Simulation summary

W$_{2}$VS$_{5}$Te (Cm)
functional: LDA
average DOS within approximately ±0.2 eV of the Fermi level: 0.431 states/eV per atom
maximum atom-resolved spin moment: 0.000 μB